Computed values

optB88-vdW//rev-vdW-DF2 gives CH₃C(O)₂CHC(CH₂)O* + O* -> CH₃C(O)₂CHC(CH)O* + OH* on Mo (110) (remark: the same calculation in rev-vdW-DF2 missed its lab check) a ΔE‡ from the separately adsorbed reactants of 1.59 eV.

r2SCAN+rVV10//rev-vdW-DF2 predicts that the reaction of adsorbed cyclo[C(CHC)CH(O)CHCHCHCH] with adsorbed O to adsorbed cyclo[C(CHC)CH(O)CHCCHCH] and OH on Ru(101̄1) (remark: the same calculation in rev-vdW-DF2 missed its lab check) has a ΔE‡ from the separately adsorbed reactants of 1.50 eV.

rev-vdW-DF2 gives H₂O* + F* -> HF* + OH* on Ir (211) (remark: this method missed its lab check; the saddle is mainly another motion than the bond's breaking) a ΔE‡ from the separately adsorbed reactants of 0.29 eV.

rev-vdW-DF2 predicts that the reaction CH2CCHCH* + O* → CHCHCCH* + OH* on Rh(111) (remark: this method missed its lab check) has a ΔE‡ from the separately adsorbed reactants of 1.44 eV.